First-principles data

Crystal	Space group	Case	Theory	Remark	Result
monoclinic HfO2	No. 14	H_i-C_O complex, O site with Hf coordination number 4 and average bond distance 2.20 Å, supercell moment 1 μB for charge -2, 0 μB for charge -3	HSE06	one charge is never the lowest (negative U); the pair isn't bound at some charges; the host also self-traps holes; such barriers missed their lab check, and real ones can be far lower	hole capture barrier from Marcus theory (initial charge state -3) 1.24 eV
diamond cubic Si	No. 227	N_i-S_Si complex, μ_tot(q = +1) = 0 μB, μ_tot(q = 0) = 1 μB	HISS	depends on the cell's size; such barriers missed their lab check, and real ones can be far lower	electron capture barrier from Marcus theory (initial charge state +1) 0.00 eV
4H-SiC	-	v_C-Ti_Si complex, C_h–Si_k site pair, total magnetization 0 μ_B (q = +2) and 1 μ_B (q = +1)	DD-r2SCAN	such barriers missed their lab check, and real ones can be far lower	electron capture barrier from Marcus theory (initial charge state +2) 2.44 eV; classical barrier for hole capture at charge state +1 (configuration-coordinate diagram) 0.16 eV; hole capture barrier from Marcus theory (initial charge state +1) 0.15 eV
bixbyite In2O3	Ia-3	vacancy of O next to interstitial H, net spin 1 μB at charge +2 and 0 μB at charge +1, in a metastable form at charge +1	r2SCAN	one charge is never the lowest (negative U); the pair isn't bound at some charges; from an extrapolated curve; such barriers missed their lab check, and real ones can be far lower	electron capture barrier from Marcus theory (initial charge state +2) 0.06 eV